## SnPdAu2 [No. 123]
r2SCAN results
unscreened plasma frequency: 6.62 eV
√⟨v_F²⟩: 8.41 ×10⁵ m/s
interconnect figure of merit ρλ: 9.67 ×10⁻¹⁶ Ω m²
ωp,min: 6.61 eV
maximum plasma energy ħω_p: 6.63 eV
product of bulk resistivity and mean free path (ρ0λ) along the optimal axis: 9.02 ×10⁻¹⁶ Ω m²

## Ag2PtMg [No. 123]
r2SCAN results
unscreened plasma frequency: 6.12 eV
√⟨v_F²⟩: 10.2 ×10⁵ m/s
interconnect figure of merit ρλ: 14.2 ×10⁻¹⁶ Ω m²
ωp,min: 5.49 eV
maximum plasma energy ħω_p: 6.40 eV
product of bulk resistivity and mean free path (ρ0λ) along the optimal axis: 13.1 ×10⁻¹⁶ Ω m²

## AuCuYCa [No. 38]
r2SCAN results
unscreened plasma frequency: 3.74 eV
√⟨v_F²⟩: 4.52 ×10⁵ m/s
interconnect figure of merit ρλ: 17.9 ×10⁻¹⁶ Ω m²
ωp,min: 3.12 eV
maximum plasma energy ħω_p: 4.19 eV
product of bulk resistivity and mean free path (ρ0λ) along the optimal axis: 14.6 ×10⁻¹⁶ Ω m²

## BaPa4O10 [I4/mmm]
r2SCAN results
unscreened plasma frequency: 1.19 eV
√⟨v_F²⟩: 1.63 ×10⁵ m/s
interconnect figure of merit ρλ: 60.0 ×10⁻¹⁶ Ω m²
ωp,min: 0.34 eV
maximum plasma energy ħω_p: 1.44 eV
product of bulk resistivity and mean free path (ρ0λ) along the optimal axis: 41.4 ×10⁻¹⁶ Ω m²

## SnGaPt2Ca [No. 129]
r2SCAN results
unscreened plasma frequency: 4.70 eV
√⟨v_F²⟩: 5.59 ×10⁵ m/s
interconnect figure of merit ρλ: 12.9 ×10⁻¹⁶ Ω m²
ωp,min: 2.95 eV
maximum plasma energy ħω_p: 5.36 eV
product of bulk resistivity and mean free path (ρ0λ) along the optimal axis: 9.84 ×10⁻¹⁶ Ω m²

## Mg14ZnSi [Amm2]
r2SCAN results
unscreened plasma frequency: 5.08 eV
√⟨v_F²⟩: 7.34 ×10⁵ m/s
interconnect figure of merit ρλ: 14.8 ×10⁻¹⁶ Ω m²
ωp,min: 4.97 eV
maximum plasma energy ħω_p: 5.13 eV
product of bulk resistivity and mean free path (ρ0λ) along the optimal axis: 14.5 ×10⁻¹⁶ Ω m²

## orthorhombic CoMnSi
r2SCAN results
unscreened plasma frequency: 2.99 eV
√⟨v_F²⟩: 4.29 ×10⁵ m/s
interconnect figure of merit ρλ: 29.2 ×10⁻¹⁶ Ω m²
ωp,min: 2.79 eV
maximum plasma energy ħω_p: 3.13 eV
product of bulk resistivity and mean free path (ρ0λ) along the optimal axis: 26.2 ×10⁻¹⁶ Ω m²

## Sn5IrSr [No. 123]
r2SCAN results
unscreened plasma frequency: 3.97 eV
√⟨v_F²⟩: 7.26 ×10⁵ m/s
interconnect figure of merit ρλ: 23.9 ×10⁻¹⁶ Ω m²
ωp,min: 3.78 eV
maximum plasma energy ħω_p: 4.06 eV
product of bulk resistivity and mean free path (ρ0λ) along the optimal axis: 22.9 ×10⁻¹⁶ Ω m²

## Mg2Co3Si [P63/mmc]
r2SCAN results
unscreened plasma frequency: 2.33 eV
√⟨v_F²⟩: 2.01 ×10⁵ m/s
interconnect figure of merit ρλ: 21.4 ×10⁻¹⁶ Ω m²
ωp,min: 2.10 eV
maximum plasma energy ħω_p: 2.44 eV
product of bulk resistivity and mean free path (ρ0λ) along the optimal axis: 20.4 ×10⁻¹⁶ Ω m²

## IrCo2Nb2 [No. 127]
r2SCAN results
unscreened plasma frequency: 2.85 eV
√⟨v_F²⟩: 3.17 ×10⁵ m/s
interconnect figure of merit ρλ: 21.3 ×10⁻¹⁶ Ω m²
ωp,min: 2.49 eV
maximum plasma energy ħω_p: 3.45 eV
product of bulk resistivity and mean free path (ρ0λ) along the optimal axis: 15.5 ×10⁻¹⁶ Ω m²

## CuAu6Zn2 [P42/mnm]
r2SCAN results
unscreened plasma frequency: 7.47 eV
√⟨v_F²⟩: 11.0 ×10⁵ m/s
interconnect figure of merit ρλ: 10.2 ×10⁻¹⁶ Ω m²
ωp,min: 7.15 eV
maximum plasma energy ħω_p: 8.09 eV
product of bulk resistivity and mean free path (ρ0λ) along the optimal axis: 9.03 ×10⁻¹⁶ Ω m²

## Sc2GeP [No. 166]
r2SCAN results
unscreened plasma frequency: 4.21 eV
√⟨v_F²⟩: 6.26 ×10⁵ m/s
interconnect figure of merit ρλ: 17.6 ×10⁻¹⁶ Ω m²
ωp,min: 2.48 eV
maximum plasma energy ħω_p: 4.85 eV
product of bulk resistivity and mean free path (ρ0λ) along the optimal axis: 13.1 ×10⁻¹⁶ Ω m²

## Au2Ba3Ge2 [No. 71]
r2SCAN results
unscreened plasma frequency: 2.34 eV
√⟨v_F²⟩: 3.56 ×10⁵ m/s
interconnect figure of merit ρλ: 34.6 ×10⁻¹⁶ Ω m²
ωp,min: 2.00 eV
maximum plasma energy ħω_p: 2.73 eV
product of bulk resistivity and mean free path (ρ0λ) along the optimal axis: 26.7 ×10⁻¹⁶ Ω m²

## Fe3Co7 [C2/m]
r2SCAN results
unscreened plasma frequency: 7.13 eV
√⟨v_F²⟩: 5.58 ×10⁵ m/s
interconnect figure of merit ρλ: 7.23 ×10⁻¹⁶ Ω m²
ωp,min: 7.03 eV
maximum plasma energy ħω_p: 7.30 eV
product of bulk resistivity and mean free path (ρ0λ) along the optimal axis: 6.47 ×10⁻¹⁶ Ω m²

## AlGaZn3 [No. 186]
r2SCAN results
unscreened plasma frequency: 9.03 eV
√⟨v_F²⟩: 13.0 ×10⁵ m/s
interconnect figure of merit ρλ: 8.28 ×10⁻¹⁶ Ω m²
ωp,min: 8.72 eV
maximum plasma energy ħω_p: 9.61 eV
product of bulk resistivity and mean free path (ρ0λ) along the optimal axis: 8.13 ×10⁻¹⁶ Ω m²

## PdCo2Hf2 [No. 127]
r2SCAN results
unscreened plasma frequency: 2.62 eV
√⟨v_F²⟩: 2.70 ×10⁵ m/s
interconnect figure of merit ρλ: 20.8 ×10⁻¹⁶ Ω m²
ωp,min: 2.44 eV
maximum plasma energy ħω_p: 2.71 eV
product of bulk resistivity and mean free path (ρ0λ) along the optimal axis: 19.8 ×10⁻¹⁶ Ω m²

## AgGeTeS [Cm]
r2SCAN+rVV10 results
unscreened plasma frequency: 3.52 eV
√⟨v_F²⟩: 8.33 ×10⁵ m/s
interconnect figure of merit ρλ: 35.8 ×10⁻¹⁶ Ω m²
ωp,min: 0.67 eV
maximum plasma energy ħω_p: 5.85 eV
product of bulk resistivity and mean free path (ρ0λ) along the optimal axis: 13.5 ×10⁻¹⁶ Ω m²

## MgLi2SbS4 [No. 74]
r2SCAN results
unscreened plasma frequency: 2.43 eV
√⟨v_F²⟩: 4.07 ×10⁵ m/s
interconnect figure of merit ρλ: 35.5 ×10⁻¹⁶ Ω m²
ωp,min: 2.32 eV
maximum plasma energy ħω_p: 2.49 eV
product of bulk resistivity and mean free path (ρ0λ) along the optimal axis: 34.3 ×10⁻¹⁶ Ω m²

## Ni9Cr2W [No. 123]
r2SCAN results
unscreened plasma frequency: 2.75 eV
√⟨v_F²⟩: 1.92 ×10⁵ m/s
interconnect figure of merit ρλ: 15.5 ×10⁻¹⁶ Ω m²
ωp,min: 1.96 eV
maximum plasma energy ħω_p: 3.07 eV
product of bulk resistivity and mean free path (ρ0λ) along the optimal axis: 12.9 ×10⁻¹⁶ Ω m²

## Y3Si5 [No. 43]
r2SCAN results
unscreened plasma frequency: 2.56 eV
√⟨v_F²⟩: 3.54 ×10⁵ m/s
interconnect figure of merit ρλ: 28.5 ×10⁻¹⁶ Ω m²
ωp,min: 2.13 eV
maximum plasma energy ħω_p: 3.12 eV
product of bulk resistivity and mean free path (ρ0λ) along the optimal axis: 20.9 ×10⁻¹⁶ Ω m²

## In3CuCa3Si2 [No. 189]
r2SCAN results
unscreened plasma frequency: 3.03 eV
√⟨v_F²⟩: 6.52 ×10⁵ m/s
interconnect figure of merit ρλ: 36.0 ×10⁻¹⁶ Ω m²
ωp,min: 2.94 eV
maximum plasma energy ħω_p: 3.20 eV
product of bulk resistivity and mean free path (ρ0λ) along the optimal axis: 30.0 ×10⁻¹⁶ Ω m²

## Zn2Rh [No. 70]
r2SCAN results
unscreened plasma frequency: 5.08 eV
√⟨v_F²⟩: 5.86 ×10⁵ m/s
interconnect figure of merit ρλ: 11.7 ×10⁻¹⁶ Ω m²
ωp,min: 3.90 eV
maximum plasma energy ħω_p: 5.93 eV
product of bulk resistivity and mean free path (ρ0λ) along the optimal axis: 8.85 ×10⁻¹⁶ Ω m²

## V2CrTe3Se [No. 8]
r2SCAN results
unscreened plasma frequency: 0.93 eV
√⟨v_F²⟩: 1.70 ×10⁵ m/s
interconnect figure of merit ρλ: 130 ×10⁻¹⁶ Ω m²
ωp,min: 0.53 eV
maximum plasma energy ħω_p: 1.14 eV
product of bulk resistivity and mean free path (ρ0λ) along the optimal axis: 80.7 ×10⁻¹⁶ Ω m²

## Al12Pt6Sr [No. 166]
r2SCAN results
unscreened plasma frequency: 1.53 eV
√⟨v_F²⟩: 3.88 ×10⁵ m/s
interconnect figure of merit ρλ: 88.5 ×10⁻¹⁶ Ω m²
ωp,min: 1.46 eV
maximum plasma energy ħω_p: 1.66 eV
product of bulk resistivity and mean free path (ρ0λ) along the optimal axis: 75.3 ×10⁻¹⁶ Ω m²